Calculated properties

According to PET-OMat-S (machine-learned potential), tetragonal C₂FTi₃ (P4̄m2) (remark: without LO-TO splitting) has a maximum zone-center phonon frequency (no LO-TO splitting) of 574 cm^-1.